* gaseous BH3(thf), name: trihydrido(tetrahydrofuran)boron: G0W0@ωB97X-D3(BJ)//ωB97X-D3(BJ) (remark: not checked against measurements) electron binding energy of occupied level 12, numbered downward from the highest with degenerate levels taken together 20.6 eV, electron binding energy of occupied level 13, numbered downward from the highest with degenerate levels taken together 21.1 eV, electron binding energy of occupied level 14, numbered downward from the highest with degenerate levels taken together 24.8 eV, electron binding energy of occupied level 15, numbered downward from the highest with degenerate levels taken together 25.9 eV, electron binding energy of occupied level 16, numbered downward from the highest with degenerate levels taken together 33.6 eV
* gaseous CF3CH2OH, name: 2,2,2-trifluoroethanol: G0W0@ωB97X-D3(BJ)//ωB97X-D3(BJ) (remark: not checked against measurements) electron binding energy of occupied level 12, numbered downward from the highest with degenerate levels taken together 20.5 eV, electron binding energy of occupied level 13, numbered downward from the highest with degenerate levels taken together 22.8 eV, electron binding energy of occupied level 14, numbered downward from the highest with degenerate levels taken together 25.5 eV, electron binding energy of occupied level 15, numbered downward from the highest with degenerate levels taken together 33.0 eV, electron binding energy of occupied level 16, numbered downward from the highest with degenerate levels taken together 38.5 eV, electron binding energy of occupied level 17, numbered downward from the highest with degenerate levels taken together 41.2 eV